{"compound": "Ba2Zn4GaSi3", "space_group": "No. 115", "method": "r2SCAN", "mean Bader charge (Ba) [e]": 1.21, "mean Bader charge (Zn) [e]": 0.00, "mean Bader charge (Ga) [e]": -0.20, "mean Bader charge (Si) [e]": -0.74}